DFT results

1. nickel monosilicide (Pmmn), -4.5% uniaxial strain along [001]: MS2 DOS near EF (about ±0.2 eV) 0.249 states/eV per atom, mean magnitude of the group velocity on the Fermi surface 6.105 10⁵ m/s, strain energy 33.47 meV per atom, uniaxial stress (tension positive) -22.50 GPa
2. copper: revTPSS DOS near EF (about ±0.2 eV) 0.292 states/eV per atom, mean magnitude of the group velocity on the Fermi surface 11.05 10⁵ m/s